{"compound": "orthorhombic HgCuSeCl", "space_group": "Pbam, no. 55", "method": "r2SCAN", "shear modulus [GPa]": 12, "Young's modulus [GPa]": 33}
{"compound": "K2NaCl3", "space_group": "P-3m1", "method": "r2SCAN", "density [g/cm³]": 2.06, "energy above competing phases [meV/atom]": 17, "cohesive energy [eV/atom]": 3.29}
{"compound": "tetragonal Pt₃Nb", "space_group": "I4/mmm, no. 139", "method": "r2SCAN", "bulk modulus [GPa]": 274}
{"compound": "cubic Au₇Pd", "space_group": "Fm3̄m, no. 225", "method": "r2SCAN+rVV10", "formation energy [eV per atom]": 0.0}
{"compound": "Y2HfO5", "space_group": "Cmcm", "method": "r2SCAN", "density [g/cm³]": 5.85, "energy above competing phases [meV/atom]": 51, "cohesive energy [eV/atom]": 7.43}
{"compound": "tetragonal tricobalt phosphide", "space_group": "I4̄, no. 82", "system": "(101)-oriented surface", "method": "r2SCAN", "surface energy [J/m²]": 1.9}
{"compound": "tetragonal Pd₂GdSi₂", "space_group": "I4/mmm, no. 139", "system": "(101)-oriented surface", "method": "r2SCAN", "surface energy [J/m²]": 1.6}
{"compound": "orthorhombic AuK₂Sb", "space_group": "Cmcm, no. 63", "system": "neutral K vacancy (V(K))", "method": "r2SCAN", "change of the net moment by a vacancy [μB]": 0.00}
{"compound": "Ba2Zr3WF20", "space_group": "P1", "method": "r2SCAN", "density [g/cm³]": 4.66, "energy above competing phases [meV/atom]": 36, "cohesive energy [eV/atom]": 5.63}
{"compound": "Sc2TeS2", "space_group": "Immm", "method": "r2SCAN+rVV10", "net magnetic moment [μB per atom]": 0.0}
{"compound": "tetragonal MgLa₂BaO₅", "space_group": "I4/mcm, no. 140", "system": "(112)-oriented surface", "method": "r2SCAN+rVV10", "remark": "about 1.0 eV less on a face of like energy", "semilocal ionisation energy [eV]": 4.85, "semilocal electron affinity [eV]": 0.92}
{"compound": "monoclinic Nb₂Hf₂C₃", "space_group": "C2/m, no. 12", "method": "PBEsol", "shear modulus [GPa]": 146, "Young's modulus [GPa]": 358}
{"compound": "orthorhombic nickel digermanide", "space_group": "Cmce, no. 64", "system": "(210)-oriented surface, without spin polarization", "method": "RPBE", "work function [eV]": 4.4}
{"compound": "monoclinic sodium tantalate", "space_group": "C2/m, no. 12", "experiment": "NaTaO3 (perovskite type, Pnma): density 7.119 g/cm³ (X-ray cell volume)", "method": "r2SCAN+rVV10", "density [g/cm³]": 6.11, "energy above competing phases [meV/atom]": 82, "cohesive energy [eV/atom]": 6.44}
{"compound": "hexagonal InCu₄Mn", "space_group": "P6₃mc, no. 186", "system": "(101̄0)-oriented surface", "method": "r2SCAN", "adsorption energy of H by r2SCAN [eV]": -0.28, "adsorption energy of CH3 by r2SCAN [eV]": 0.62, "adsorption energy of H less that of CH3 by r2SCAN [eV]": -0.89}
{"compound": "monoclinic Al₂Ca₃As₄", "space_group": "C2/c, no. 15", "method": "r2SCAN+rVV10", "formation energy [eV per atom]": -1.1}
{"compound": "Sc3VN4", "space_group": "Cmmm", "method": "r2SCAN", "bulk modulus [GPa]": 221}
{"compound": "cubic ZnMg₃Se₄", "space_group": "P4̄3m, no. 215", "method": "HSE06", "calculated least direct gap [eV]": 3.17, "calculated band gap with spin-orbit coupling [eV]": 3.04, "density [g/cm³]": 3.69, "energy above competing phases [meV/atom]": 14}
{"compound": "Ca3Si2O6(OH)2·2H2O", "space_group": "Cc", "method": "r2SCAN+rVV10", "calculated band gap [eV]": 5.4}
{"compound": "monoclinic InBiTe", "space_group": "P2₁/m, no. 11", "system": "(100)-oriented surface", "method": "r2SCAN", "surface energy [J/m²]": 0.1}
{"compound": "monoclinic CsTe₄", "space_group": "P2₁/c, no. 14", "system": "(001)-oriented surface", "method": "r2SCAN+rVV10", "remark": "about 0.4 eV less on a face of like energy", "semilocal electron affinity [eV]": 3.17, "semilocal ionisation energy [eV]": 3.79}
{"compound": "orthorhombic TiLuO₃", "space_group": "Pnma, no. 62", "method": "r2SCAN+U", "formation energy [eV per atom]": -3.6}
{"compound": "monoclinic AlCdCuS₃", "space_group": "Cm, no. 8", "method": "r2SCAN+rVV10", "formation energy [eV per atom]": -0.9}
{"compound": "trigonal WSc₂Ba₃O₉", "space_group": "P3̄m1, no. 164", "method": "r2SCAN", "net magnetic moment [μB per atom]": 0.0}